{"compound": "Hf5Al2C3", "space_group": "R-3m", "system": "-1.2% uniaxial strain along [11-20]", "method": "PET-OMAD-S (machine-learned potential)", "volume [Å³ per atom]": 15.4}
{"compound": "ScIn2AlO6", "space_group": "R3", "method": "WC", "remark": "doubtful", "hole mass (harmonic mean over directions) [m_e]": 2.241}
{"compound": "hexagonal W2NbTaS4Se4", "space_group": "P-6m2, #187", "system": "(0001) biaxial strain, ε_∥ = +1.6%, ε_⊥ = 0", "method": "PBE+D3(BJ)", "lowest optical phonon at the zone centre (negative if imaginary) [cm⁻¹]": 14.14}
{"compound": "cubic Co-Pb compound CoPb", "space_group": "Pm-3m, #221", "system": "using the CoSn cell parameters", "method": "DFT-r2SCAN", "magnetic moment [μB per atom]": 0.52}
{"compound": "LiV2O4", "space_group": "P2/m", "method": "DFT-PBE", "magnetic moment [μB per atom]": 0.43}
{"compound": "MgZr2N3Br", "space_group": "P4/mmm", "system": "on the lattice of MgZr2N3I", "method": "DFT-PBEsol", "elastic constant C33 [GPa]": 41.85, "elastic constant C44 [GPa]": 22.93, "Poisson's ratio (Hill average)": 0.223, "longitudinal speed of sound in a polycrystal [km/s]": 5.186, "transverse speed of sound in a polycrystal [km/s]": 3.098, "elastic Debye temperature [K]": 412.3}
{"compound": "trigonal Zn3HgSe2Te2", "space_group": "P3m1, #156", "system": "(0001) biaxial strain, ε_∥ = +3%, ε_⊥ = 0", "method": "HSE06+D3(BJ)", "theoretical smallest direct gap [eV]": 0.423}
{"compound": "hexagonal scandium aluminum phosphide (Sc2AlP3)", "space_group": "P-6m2, #187", "method": "WC", "density of states within about 0.2 eV of the Fermi level [states/eV per atom]": 0.190}
{"compound": "tetragonal lithium lanthanum tin oxide (LiLaSn2O6)", "space_group": "I-42m, #121", "method": "DFT-PBEsol", "electron effective mass [electron masses]": 0.31}
{"compound": "tetragonal thorium platinum silicide (ThPt2Si2)", "space_group": "I4/mmm, #139", "method": "DFT-PBEsol", "volume [Å³ per atom]": 17.6}
{"compound": "Y3Cr2Si3", "space_group": "Cmcm", "method": "DFT-PBE", "volume [Å³ per atom]": 19.6}
{"compound": "CuZnAlSb2", "space_group": "Pmmm", "method": "DFT-r2SCAN", "volume [Å³ per atom]": 21.4}